crystal & space group & method & result \\
\hline
Zr$_{2}$Np$_{2}$O$_{5}$Se$_{2}$ & No. 139 & r2SCAN & net magnetization 0.46 T \\
AlGaZn$_{2}$La$_{4}$ & No. 166 & r2SCAN & average QTAIM charge of La 1.14 e; average QTAIM charge of Zn -0.90 e; average QTAIM charge of Ga -1.51 e; average QTAIM charge of Al -1.27 e \\
NiAgCa$_{2}$N$_{2}$ & No. 47 & r2SCAN & 4d-projected electron count per Ag site in the occupied bands 9.6; normalized first moment of the occupied Ag 4d projected density of states about E$_{F}$ -5.20 eV; 3d-projected electron count per Ni site in the occupied bands 8.6; normalized first moment of the occupied Ni 3d projected density of states about E$_{F}$ -2.21 eV; 2p-projected electron count per N site in the occupied bands 4.6; normalized first moment of the occupied N 2p projected density of states about E$_{F}$ -3.48 eV \\
Fr2Li2CoO4 & P-1 & r²SCAN+U & average QTAIM charge of Fr 0.84 e; average QTAIM charge of Li 0.89 e; average QTAIM charge of Co 1.67 e; average QTAIM charge of O -1.28 e \\
BiCa$_{2}$Na$_{3}$O$_{6}$ & No. 70 & r²SCAN shifted to the HSE06 gap & direct absorption onset at α = 1 μm⁻¹ 3.40 eV; calculated optical absorption onset relative to E$_{g}$ 0.05 eV; direct absorption onset at α = 10 μm⁻¹ 3.74 eV; α$_{direct}$ at λ = 589 nm 0.00 per μm; ideal solar cell efficiency for a 0.5 μm thick absorber with direct absorption only 1.7 % \\
tetragonal AgInCl4 & P-42c & r²SCAN+rVV10 & electric field gradient V$_{zz}$ at Cl 15.2 ×10²¹ V/m²; η$_{Q}$(Cl) 0.59; magnitude of C$_{Q}$(Cl) 30.1 MHz; highest ν$_{NQR}$(Cl) 15.9 MHz \\
ZrBa$_{4}$N$_{4}$ & No. 2 & r2SCAN & stiffness coefficient c$_{44}$ 20.9 GPa; stiffness coefficient c$_{55}$ 22.9 GPa; stiffness coefficient c$_{66}$ 22.9 GPa; stiffness coefficient c$_{14}$ -6.9 GPa; stiffness coefficient c$_{15}$ 9.6 GPa; stiffness coefficient c$_{16}$ -9.0 GPa \\
Cu$_{3}$PtSr$_{4}$ & No. 25 & r2SCAN & CIELAB lightness L* 78; colour parameter a* -1; CIE 1976 b* coordinate 11; C*$_{ab}$ 11 \\
PuK$_{2}$Br$_{5}$ & No. 62 & r²SCAN+U & calculated smallest valence-to-conduction band separation at the same k-point 1.79 eV; calculated band gap with SOC 1.66 eV \\
ZnIrMgSi & No. 187 & r2SCAN & average QTAIM charge of Mg 1.62 e; average QTAIM charge of Ir -2.64 e; average QTAIM charge of Zn 0.17 e; average QTAIM charge of Si 0.86 e \\
RbH2AsO3Se & Cm & r2SCAN & H–O nearest-neighbor distance 1.01 angstrom; As–O nearest-neighbor distance 1.68 angstrom; As–Se nearest-neighbor distance 2.23 angstrom; Rb–O nearest-neighbor distance 3.07 angstrom \\
InMnYSe$_{3}$ & No. 63 & r²SCAN + spin-orbit coupling & MAE per unit volume 0.11 MJ/m³; magnetic anisotropy ΔE 0.11 meV per magnetic atom \\